Simulation summary

According to BEEF-vdW on rescaled rev-vdW-DF2 geometries, Cu in place of one Si atom 2.5 Å below the Ni/Si-terminated NiSi(111) surface (axes b < a < c) (remark: the same calculation in rev-vdW-DF2 missed its lab check on pure metals; run without spin, though it may be magnetic) has a substitution energy E_sub (Cu on the Si site, elemental solid reference states) of 1.22 eV and a ΔE_seg (this site minus the equivalent site at 4.9 Å depth) of 0.12 eV.
At the r2SCAN+rVV10 on rescaled rev-vdW-DF2 geometries level, P_Si in RhSi(011) (MnP type, Si termination, depth 2.6 Å) (indices refer to a cell with b < a < c) (remark: the same calculation in rev-vdW-DF2 missed its lab check on pure metals) shows a formation energy of substitutional P at the Si site relative to PH₃(g) − 3/2 H₂(g) and Si(s) of 0.11 eV and a ΔE_seg (this site minus the equivalent site at 4.2 Å depth) of 0.14 eV.
At the RPBE on rescaled rev-vdW-DF2 geometries level, the Si-terminated C54 TiSi₂(111) slab with H substituted at one Si site 0.6 Å below the surface (axes a < b < c, H sits at the side of the vacancy, whose formation is included) (remark: the same calculation in rev-vdW-DF2 missed its lab check on pure metals; the clean surface is partly reconstructed) shows a substitution energy (H taken from gaseous ½ H2, Si returned to solid Si) of 0.91 eV and a ΔE_seg (this site minus the equivalent site at 4.4 Å depth) of -1.00 eV.
At the RPBE on rescaled rev-vdW-DF2 geometries level, I substituting for one Ni atom 2.0 Å beneath the (111) surface of ferromagnetic Ni (remark: the same calculation in rev-vdW-DF2 missed its lab check on pure metals) shows a ΔE_sub for μ(I) = E(HI gas) − ½ E(H₂ gas) and μ(Ni) = E(FM solid Ni) of 2.84 eV and a ΔE_seg (this site minus the equivalent site at 4.0 Å depth) of 0.06 eV.
At the rev-vdW-DF2 level, the Ru(101̄0) slab with a single C-for-Ru substitution at 4.6 Å depth (C displaced from the lattice site after relaxation) (remark: this method missed its lab check on pure metals) shows a ΔE for host + CH₄(g) → host with C in place of one Ru + 2 H₂(g) + Ru(s) of 4.56 eV.
According to r2SCAN+rVV10 on rescaled rev-vdW-DF2 geometries, N in place of one Al atom in the top plane of the Al/Ru-terminated RuAl(110) surface (N relaxes off the site) (remark: the same calculation in rev-vdW-DF2 missed its lab check on pure metals; the slab may have a lower magnetic state; metastable, as the impurity lies lower away from the site) has a formation energy of substitutional N at the Al site relative to NH₃(g) − 3/2 H₂(g) and Al(s) of 3.44 eV and a ΔE_seg (this site minus the equivalent site at 4.2 Å depth) of -1.39 eV.
According to rev-vdW-DF2, Cl in place of one Si atom 1.9 Å below the Co/Si-terminated CoSi2(110) surface (remark: this method missed its lab check on pure metals) has an energy to replace one silicon atom with chlorine, referred to gaseous HCl less half a molecule of H₂ and to solid silicon of 3.28 eV and a ΔE_seg (this site minus the equivalent site at 3.8 Å depth) of 0.26 eV.
At the RPBE on rescaled rev-vdW-DF2 geometries level, Ni in place of one Ti atom 4.2 Å below the Al-terminated γ-TiAl(110) surface (indices of the four-atom cell) (remark: the same calculation in rev-vdW-DF2 missed its lab check on pure metals) shows an energy change on replacing one Ti with Ni (solid Ti and ferromagnetic solid Ni reservoirs) of 0.19 eV.
According to r2SCAN+rVV10 on rescaled rev-vdW-DF2 geometries, As in place of one Al atom in the top plane of the Al/Sc-terminated Al3Sc(111) surface (remark: the same calculation in rev-vdW-DF2 missed its lab check on pure metals; run without spin, though it may be magnetic) has a formation energy of substitutional As at the Al site relative to AsH₃(g) − 3/2 H₂(g) and Al(s) of -1.66 eV and a ΔE_seg (this site minus the equivalent site at 4.9 Å depth) of -1.00 eV.
At the BEEF-vdW on rescaled rev-vdW-DF2 geometries level, C-substituted PtSi(011) (Si-terminated, one Si → C, site depth 1.9 Å) (lattice parameters b < a < c, C moves off the lattice site on relaxation) (remark: the same calculation in rev-vdW-DF2 missed its lab check on pure metals) shows a ΔE for host + CH₄(g) → host with C in place of one Si + 2 H₂(g) + Si(s) of 4.49 eV and a ΔE_seg (this site minus the equivalent site at 5.1 Å depth) of -0.20 eV.
According to BEEF-vdW on rescaled rev-vdW-DF2 geometries, Cu-substituted Mo₃Si(110) (Si-terminated, one Si → Cu, site depth 3.2 Å) (remark: the same calculation in rev-vdW-DF2 missed its lab check on pure metals) has a substitution energy E_sub (Cu on the Si site, elemental solid reference states) of 1.49 eV.
At the RPBE on rescaled rev-vdW-DF2 geometries level, the Rh(100) slab with a single Ti-for-Rh substitution at 3.7 Å depth (remark: the same calculation in rev-vdW-DF2 missed its lab check on pure metals) shows a substitution energy E_sub (Ti on the Rh site, elemental solid reference states) of -2.17 eV.
At the r2SCAN+rVV10 on rescaled rev-vdW-DF2 geometries level, O-substituted NiAl(100) (Al-terminated, one Al → O, site depth 2.9 Å) (O displaced from the lattice site after relaxation) (remark: the same calculation in rev-vdW-DF2 missed its lab check on pure metals; the clean slab may be magnetic; run without spin, though it may be magnetic; metastable, as a structure with a displaced host atom lies lower) shows an incorporation energy of O in place of Al (vs. gaseous H₂O less H₂ for O, crystalline Al for the removed atom) of 2.67 eV.
At the rev-vdW-DF2 level, substitutional Ta at the Al site 4.4 Å below the Al/Ir-terminated IrAl(110) surface (remark: this method missed its lab check on pure metals) shows a substitution energy E_sub (Ta on the Al site, elemental solid reference states) of 1.30 eV.
At the rev-vdW-DF2 level, N in place of one W atom 3.1 Å below the Si-terminated tetragonal WSi2(112) surface (N relaxes off the site) (remark: this method missed its lab check on pure metals; metastable, as a structure with a displaced host atom lies lower) shows a formation energy of substitutional N at the W site relative to NH₃(g) − 3/2 H₂(g) and W(s) of 3.13 eV and a ΔE_seg (this site minus the equivalent site at 5.1 Å depth) of -1.17 eV.
According to BEEF-vdW on rescaled rev-vdW-DF2 geometries, Zn in place of one Si atom in the top plane of the Mo/Si-terminated tetragonal MoSi2(110) surface (remark: the same calculation in rev-vdW-DF2 missed its lab check on pure metals) has a substitution energy E_sub (Zn on the Si site, elemental solid reference states) of 0.20 eV and a ΔE_seg (this site minus the equivalent site at 4.5 Å depth) of -1.07 eV.
According to BEEF-vdW on rescaled rev-vdW-DF2 geometries, O in place of one Ni atom 0.7 Å below the Si-terminated NiSi2(111) surface (O relaxes off the site) (remark: the same calculation in rev-vdW-DF2 missed its lab check on pure metals) has an energy of substituting oxygen from gaseous H₂O less H₂ for nickel, with the removed atom going to ferromagnetic solid nickel of 1.29 eV and a ΔE_seg (this site minus the equivalent site at 3.8 Å depth) of -0.95 eV.
At the DFT (r2SCAN) level, Al_Ta in a-TaC (avg. over sites) (remark: not checked against measurements; a learned potential made the glass) shows a substitutional formation energy referenced to bulk Al and bulk Ta of 1.79 eV.
According to BEEF-vdW on rescaled rev-vdW-DF2 geometries, Pt filling a single Ni vacancy 4.4 Å beneath the δ-Ni₂Si(100) surface with Ni termination (indices refer to a cell with b < a < c) (remark: the same calculation in rev-vdW-DF2 missed its lab check on pure metals; the clean slab may be magnetic) has a substitution energy of Pt for Ni relative to solid Pt and ferromagnetic bulk Ni of 0.03 eV.
At the rev-vdW-DF2 level, a single Zn_Si defect in the first atomic layer of Co/Si-terminated CoSi(100) (remark: this method missed its lab check on pure metals; the clean slab may be magnetic) shows a substitution energy E_sub (Zn on the Si site, elemental solid reference states) of 0.93 eV.
At the rev-vdW-DF2 level, Sn in place of one Si atom 4.1 Å below the Si-terminated NbSi2(10-12) surface (remark: this method missed its lab check on pure metals) shows a formation energy of substitutional Sn on the Si site (relative to bulk solid α-Sn and Si) of 1.45 eV.
According to RPBE on rescaled rev-vdW-DF2 geometries, Ag substituting for one Mo atom in the outermost plane of stepped Mo(321) (remark: the same calculation in rev-vdW-DF2 missed its lab check on pure metals) has a substitution energy E_sub (Ag on the Mo site, elemental solid reference states) of -0.23 eV and a ΔE_seg (this site minus the equivalent site at 4.0 Å depth) of -2.15 eV.
According to rev-vdW-DF2, Sb substituting for one Ir atom in the outermost plane of stepped Ir(211) (remark: this method missed its lab check on pure metals) has a formation energy of substitutional Sb at the Ir site relative to SbH₃(g) − 3/2 H₂(g) and Ir(s) of -3.85 eV and a ΔE_seg (this site minus the equivalent site at 4.6 Å depth) of -3.82 eV.
According to r2SCAN+rVV10 on rescaled rev-vdW-DF2 geometries, Sb in place of one Co atom 0.2 Å below the Al/Co-terminated CoAl(110) surface (Sb relaxes off the site) (remark: the same calculation in rev-vdW-DF2 missed its lab check on pure metals; the slab may have a lower magnetic state) has a ΔE for host + SbH₃(g) → host with Sb replacing one Co + 3/2 H₂(g) + Co(s, ferromagnetic) of -1.66 eV and a ΔE_seg (this site minus the equivalent site at 4.1 Å depth) of -5.15 eV.
According to DFT (r2SCAN), Ag_W in a-WSi₂ (avg. over sites) (remark: not checked against measurements; a learned potential made the glass) has a substitutional formation energy referenced to bulk Ag and bulk W of 1.98 eV.
According to rev-vdW-DF2, substitutional Sn at the Al site 4.3 Å below the Al/Rh-terminated RhAl(110) surface (remark: this method missed its lab check on pure metals) has a formation energy of substitutional Sn on the Al site (relative to bulk solid α-Sn and Al) of 2.11 eV.
At the RPBE on rescaled rev-vdW-DF2 geometries level, O-substituted ZrSi₂(021) (Si-terminated, one Si → O, site depth 5.3 Å) (axes c < a < b, O relaxes off the site) (remark: the same calculation in rev-vdW-DF2 missed its lab check on pure metals) shows an incorporation energy of O in place of Si (vs. gaseous H₂O less H₂ for O, crystalline Si for the removed atom) of 2.22 eV.
At the BEEF-vdW on rescaled rev-vdW-DF2 geometries level, the W(100) slab with a single Sb-for-W substitution at 1.5 Å depth (remark: the same calculation in rev-vdW-DF2 missed its lab check on pure metals) shows a formation energy of substitutional Sb at the W site relative to SbH₃(g) − 3/2 H₂(g) and W(s) of 0.52 eV and a ΔE_seg (this site minus the equivalent site at 4.6 Å depth) of -0.71 eV.
According to r2SCAN+rVV10 on rescaled rev-vdW-DF2 geometries, one Mo atom replacing one Al atom 4.7 Å under the Al-terminated (001) face of theta-phase CuAl₂ (remark: the same calculation in rev-vdW-DF2 missed its lab check on pure metals) has a substitution energy E_sub (Mo on the Al site, elemental solid reference states) of 0.63 eV.
According to RPBE on r2SCAN geometries, Ag_W in a-Ta₄₀W₃₅Si₂₅ (avg. over sites) (remark: not checked against measurements; a learned potential made the glass; only 2 sites gave a value) has a substitutional formation energy referenced to bulk Ag and bulk W of 1.11 eV.
At the BEEF-vdW on rescaled rev-vdW-DF2 geometries level, Cu in place of one Ir atom 3.5 Å below the Si-terminated IrSi(011) surface (axes b < a < c) (remark: the same calculation in rev-vdW-DF2 missed its lab check on pure metals) shows a substitution energy E_sub (Cu on the Ir site, elemental solid reference states) of 0.82 eV.
According to BEEF-vdW on rescaled rev-vdW-DF2 geometries, the Cu(100) slab with a single F-for-Cu substitution at 3.6 Å depth (remark: the same calculation in rev-vdW-DF2 missed its lab check on pure metals) has an energy to replace one copper atom with fluorine, referred to gaseous HF less half a molecule of H₂ and to solid copper of 1.76 eV and a ΔE_seg (this site minus the equivalent site at 5.4 Å depth) of 0.06 eV.